## Sc2TaNbO8 (Cmmm), 1 + 1 superlattice
MACE-MPA-0 (machine-learned potential) results
polycrystalline shear modulus in the Voigt-Reuss-Hill approximation: 86.02 GPa
E_VRH: 222.6 GPa
VRH Poisson's ratio: 0.294
isotropic aggregate VP: 7.276 km s⁻¹
polycrystalline transverse sound velocity: 3.933 km s⁻¹
ΘD (elastic): 567.1 K

## CsSnClI2 (P4/mmm)
MS2 results
remark: doubtful: it includes the strain energy of another functional's geometry
ΔEf: -1.23 eV/atom

## Al2Co2TiW (Imm2), superlattice with a 1 + 1 repeat
r2SCAN results
mean density of states in a window of roughly ±0.4 eV centred on EF: 1.076 states/eV per atom

## MoSeTe, 2D sheet
HSE06 results
calculated direct band gap: 1.940 eV